First-principles data

Within r2SCAN+rVV10, Mo3Ir3Ga in P63/m is found to have a modulus of rigidity of 124 GPa and a Young's modulus of 327 GPa. CsTh6Al7Si11 in P-6m2 was studied in r2SCAN, where its modulus of rigidity equals 43 GPa and its Young's modulus equals 110 GPa. Sc3TiN4 in Cmmm was studied in r2SCAN, where its modulus of rigidity equals 183 GPa and its Young's modulus equals 436 GPa. Within r2SCAN, Ti33GeSi14 in F222 is found to have a modulus of rigidity of 91 GPa and a Young's modulus of 222 GPa. CuPdO2 in Pmmm was studied in r2SCAN, where its modulus of rigidity equals 29 GPa and its Young's modulus equals 82 GPa. Within r2SCAN, Cu11ZnGa4 in Pm-3m is found to have a modulus of rigidity of 35 GPa and a Young's modulus of 96 GPa. Within r2SCAN, Li3N in P63/m is found to have a modulus of rigidity of 32 GPa and a Young's modulus of 78 GPa. Mg4AlSbTe4 in I-4 was studied in r2SCAN+rVV10, where its modulus of rigidity equals 14 GPa and its Young's modulus equals 39 GPa. Within PBEsol, TiTaB3 in Cmcm is found to have a modulus of rigidity of 245 GPa and a Young's modulus of 570 GPa. Within r2SCAN, Ca3Au2Ga9 in Immm is found to have a modulus of rigidity of 34 GPa and a Young's modulus of 87 GPa. Within r2SCAN, Pt5AgP in P4/mmm is found to have a modulus of rigidity of 57 GPa and a Young's modulus of 158 GPa. Within r2SCAN, PdHf7O16 in P1 is found to have a modulus of rigidity of 101 GPa and a Young's modulus of 254 GPa. Within r2SCAN, Bi7As9O24 in P1 is found to have a modulus of rigidity of 20 GPa and a Young's modulus of 48 GPa. Within r2SCAN, KPb3SnV3O12 in P-3 is found to have a modulus of rigidity of 23 GPa and a Young's modulus of 58 GPa. beta-Mn-type Mo3Re2C was studied in PBEsol, where its modulus of rigidity equals 58 GPa and its Young's modulus equals 165 GPa. Experiment gives CuInTe2 (chalcopyrite, I-42d) a Young's modulus of 64 GPa (ultrasound). Within r2SCAN+rVV10, CuInTe2 in P212121 is found to have a modulus of rigidity of 18 GPa and a Young's modulus of 45 GPa.